First-principles data

crystal; symmetry; system; method; remark; formation energy relative to that of N's most stable site (extreme Zr-rich limit, where a native defect costs no energy) [eV]; formation energy relative to that of N's most stable site (extreme Si-rich limit, where a native defect costs no energy) [eV]; formation energy relative to that of N's most stable site (chemical potentials midway between their two extremes) [eV]
ZrSi2; Cmcm; off-center N on Si's site, the 4c Si site whose nearest neighbor is Si at 2.60 Å; RPBE; not checked against measurements; 0.79; 2.78; 0.79